When K<sub>2</sub>NaBiO<sub>4</sub> (space group P2/c, no. 13) is calculated with r2SCAN+rVV10, the D<sub>calc</sub> is 5.12 g/cm³, the energy above the convex hull of competing phases is -5 meV per atom and the cohesive energy (E<sub>coh</sub>) is 3.63 eV/atom.

We ran OFR2 on Ti<sub>6</sub>TaZn<sub>3</sub>Ga<sub>18</sub> (space group P4mm, no. 99) and found that its D<sub>calc</sub> is 7.58 g/cm³ and its D(E<sub>F</sub>) is 0.27 per eV per atom.

When AcWN<sub>3</sub> (space group R3c, no. 161) is calculated with r2SCAN+rVV10, the D<sub>calc</sub> is 11.19 g/cm³, the energy above the convex hull of competing phases is -105 meV per atom and the cohesive energy (E<sub>coh</sub>) is 6.60 eV/atom.

We ran r²SCAN on LiBC (space group I4<sub>1</sub>md, no. 109) and found that its D<sub>calc</sub> is 2.43 g/cm³, its energy above the convex hull of competing phases is 398 meV per atom, its cohesive energy (E<sub>coh</sub>) is 5.17 eV/atom and its D(E<sub>F</sub>) is 0.12 per eV per atom.

When MgHf<sub>4</sub>N<sub>2</sub>S<sub>4</sub> (space group P2/m, no. 10) is calculated with r²SCAN, the D<sub>calc</sub> is 8.26 g/cm³, the energy above the convex hull of competing phases is 68 meV per atom, the cohesive energy (E<sub>coh</sub>) is 6.17 eV/atom and the D(E<sub>F</sub>) is 0.14 per eV per atom.

We ran r²SCAN on Tb<sub>6</sub>ThSe<sub>8</sub> (space group Cmcm, no. 63) and found that its D<sub>calc</sub> is 8.03 g/cm³, its energy above the convex hull of competing phases is 50 meV per atom and its D(E<sub>F</sub>) is 0.52 per eV per atom.

When CaCu<sub>4</sub>P<sub>2</sub> (space group P4<sub>2</sub>/mnm, no. 136) is calculated with GGA-PBEsol, the D<sub>calc</sub> is 6.12 g/cm³, the energy above the convex hull of competing phases is -28 meV per atom and the D(E<sub>F</sub>) is 0.20 per eV per atom.

When CuAl<sub>5</sub>O<sub>8</sub> (space group P4<sub>3</sub>32, no. 212) is calculated with r²SCAN, the D<sub>calc</sub> is 4.22 g/cm³, the energy above the convex hull of competing phases is 109 meV per atom and the cohesive energy (E<sub>coh</sub>) is 6.09 eV/atom.

We ran r²SCAN on Ba<sub>3</sub>Lu<sub>4</sub>O<sub>9</sub> (space group R3, no. 146) and found that its D<sub>calc</sub> is 8.07 g/cm³, its energy above the convex hull of competing phases is -12 meV per atom and its cohesive energy (E<sub>coh</sub>) is 6.55 eV/atom.

We ran r²SCAN on V<sub>3</sub>ON<sub>3</sub> (space group I-4, no. 82) and found that its D<sub>calc</sub> is 5.14 g/cm³, its energy above the convex hull of competing phases is 124 meV per atom, its cohesive energy (E<sub>coh</sub>) is 5.88 eV/atom and its D(E<sub>F</sub>) is 0.29 per eV per atom.

We ran r²SCAN on Pd13Tl2 (space group Fmmm) and found that its D<sub>calc</sub> is 12.50 g/cm³, its energy above the convex hull of competing phases is 55 meV per atom, its cohesive energy (E<sub>coh</sub>) is 3.91 eV/atom and its D(E<sub>F</sub>) is 1.12 per eV per atom.

We ran r2SCAN+rVV10 on NaLiBi<sub>2</sub>Te<sub>2</sub>Se<sub>2</sub> (space group R-3m, no. 166) and found that its D<sub>calc</sub> is 6.39 g/cm³, its energy above the convex hull of competing phases is 36 meV per atom and its cohesive energy (E<sub>coh</sub>) is 3.00 eV/atom.

We ran r²SCAN on Hf<sub>2</sub>Zr<sub>2</sub>Hg<sub>2</sub>C<sub>3</sub> (space group P-3m1, no. 164) and found that its D<sub>calc</sub> is 11.27 g/cm³, its energy above the convex hull of competing phases is 22 meV per atom, its cohesive energy (E<sub>coh</sub>) is 6.13 eV/atom and its D(E<sub>F</sub>) is 0.30 per eV per atom.

We ran r2SCAN+rVV10 on Cs<sub>3</sub>Ga<sub>3</sub>C<sub>16</sub> (space group P6/mmm, no. 191) and found that its D<sub>calc</sub> is 3.46 g/cm³, its energy above the convex hull of competing phases is 52 meV per atom, its cohesive energy (E<sub>coh</sub>) is 6.19 eV/atom and its D(E<sub>F</sub>) is 0.30 per eV per atom.

When Zn5InTe6 (space group R3m) is calculated with r²SCAN, the D<sub>calc</sub> is 5.70 g/cm³, the energy above the convex hull of competing phases is 34 meV per atom and the cohesive energy (E<sub>coh</sub>) is 2.47 eV/atom.

When YPb<sub>2</sub>Sn (space group Cmcm, no. 63) is calculated with r²SCAN, the D<sub>calc</sub> is 9.00 g/cm³, the cohesive energy (E<sub>coh</sub>) is 3.66 eV/atom and the D(E<sub>F</sub>) is 0.442 per eV per atom.

When RaTe (space group Fm-3m, no. 225) is calculated with r2SCAN+rVV10, the D<sub>calc</sub> is 6.26 g/cm³, the energy above the convex hull of competing phases is -300 meV per atom and the cohesive energy (E<sub>coh</sub>) is 4.08 eV/atom.

When ZnSF<sub>2</sub> (space group R3, no. 146) is calculated with r²SCAN, the D<sub>calc</sub> is 2.67 g/cm³, the energy above the convex hull of competing phases is 159 meV per atom and the cohesive energy (E<sub>coh</sub>) is 3.30 eV/atom.

We ran r²SCAN on MgHfPt<sub>5</sub> (space group P4/mmm, no. 123) and found that its D<sub>calc</sub> is 16.45 g/cm³, its energy above the convex hull of competing phases is 218 meV per atom, its cohesive energy (E<sub>coh</sub>) is 5.99 eV/atom and its D(E<sub>F</sub>) is 0.55 per eV per atom.

When K<sub>2</sub>AgSb (space group Cmcm, no. 63) is calculated with r²SCAN, the D<sub>calc</sub> is 3.73 g/cm³, the energy above the convex hull of competing phases is -28 meV per atom and the cohesive energy (E<sub>coh</sub>) is 2.29 eV/atom.

We ran GGA-PBEsol on monoclinic Pt<sub>3</sub>Si and found that its D<sub>calc</sub> is 17.44 g/cm³, its energy above the convex hull of competing phases is 24 meV per atom and its D(E<sub>F</sub>) is 0.17 per eV per atom. As measured, it has a density of 17.56 g/cm³ (α, low-temperature, GePt3 type).

We ran r2SCAN+rVV10 on Cs<sub>2</sub>Hf<sub>4</sub>Ti<sub>3</sub>C<sub>14</sub>Te<sub>6</sub>Se<sub>6</sub> (space group P3, no. 143) and found that its D<sub>calc</sub> is 5.23 g/cm³, its energy above the convex hull of competing phases is 97 meV per atom, its cohesive energy (E<sub>coh</sub>) is 5.91 eV/atom and its D(E<sub>F</sub>) is 0.26 per eV per atom.

When Zr<sub>6</sub>Ta<sub>5</sub>C<sub>10</sub>O<sub>2</sub> (space group P-3m1, no. 164) is calculated with r²SCAN, the D<sub>calc</sub> is 9.58 g/cm³, the energy above the convex hull of competing phases is 49 meV per atom, the cohesive energy (E<sub>coh</sub>) is 7.99 eV/atom and the D(E<sub>F</sub>) is 0.24 per eV per atom.

We ran r2SCAN+rVV10 on Sr2CaF6 (space group Immm) and found that its D<sub>calc</sub> is 4.04 g/cm³, its energy above the convex hull of competing phases is 11 meV per atom and its cohesive energy (E<sub>coh</sub>) is 5.54 eV/atom.

We ran GGA-PBEsol on Ta<sub>5</sub>CuAu<sub>4</sub> (space group Cmmm, no. 65) and found that its D<sub>calc</sub> is 17.45 g/cm³, its energy above the convex hull of competing phases is 108 meV per atom and its D(E<sub>F</sub>) is 0.64 per eV per atom.

When Cu<sub>2</sub>MgSn<sub>3</sub>S<sub>8</sub> (space group R-3m, no. 166) is calculated with r2SCAN+rVV10, the D<sub>calc</sub> is 4.52 g/cm³, the energy above the convex hull of competing phases is -24 meV per atom and the cohesive energy (E<sub>coh</sub>) is 3.90 eV/atom. Measurements on Cu2MgSn3S8 (cubic, Fd-3m) find a density of 4.49 g/cm³ (powder, calculated from X-ray cell).

When Nb<sub>5</sub>Te<sub>2</sub>Br<sub>8</sub> (space group C2/m, no. 12) is calculated with r2SCAN+D4, the D<sub>calc</sub> is 5.83 g/cm³.

We ran r2SCAN+rVV10 on In<sub>2</sub>V<sub>3</sub>Cl<sub>8</sub> (space group P6<sub>3</sub>mc, no. 186) and found that its D<sub>calc</sub> is 3.25 g/cm³, its energy above the convex hull of competing phases is 50 meV per atom and its cohesive energy (E<sub>coh</sub>) is 3.84 eV/atom.

When Ta<sub>3</sub>NbSi<sub>2</sub> (space group Cmmm, no. 65) is calculated with GGA-PBEsol, the D<sub>calc</sub> is 12.08 g/cm³, the energy above the convex hull of competing phases is 12 meV per atom and the D(E<sub>F</sub>) is 0.54 per eV per atom.

When Nd<sub>4</sub>Si<sub>2</sub>O<sub>7</sub>Te<sub>2</sub>S (space group I4<sub>1</sub>/amd, no. 141) is calculated with r²SCAN, the D<sub>calc</sub> is 6.15 g/cm³ and the energy above the convex hull of competing phases is 38 meV per atom.

When La<sub>7</sub>Nb (space group Fm-3m, no. 225) is calculated with LDA, the D<sub>calc</sub> is 7.61 g/cm³, the energy above the convex hull of competing phases is 216 meV per atom and the D(E<sub>F</sub>) is 1.67 per eV per atom.

When Na<sub>2</sub>Pt<sub>2</sub>B (space group P4/mbm, no. 127) is calculated with r²SCAN, the D<sub>calc</sub> is 9.29 g/cm³, the cohesive energy (E<sub>coh</sub>) is 4.36 eV/atom and the D(E<sub>F</sub>) is 0.151 per eV per atom.